Crystal, System, Theory, Remark, Quadrupole coupling C_Q of ¹⁷O [MHz]
InGaZnO₄ in a low-density amorphous state at 5.24 g/cm³, "O atom (bonded to 2 In and 2 Zn; 1.77 Å from the defect) at interstitial H (charge +1; as a hydroxyl; nearest metals Zn at 2.4 Å, Zn at 2.4 Å, In at 2.7 Å, In at 2.7 Å and In at 2.7 Å)", LAK on r2SCAN geometries, "such values missed their lab check; a learned potential made the glass; the sign means little, as η is near 1", -1.36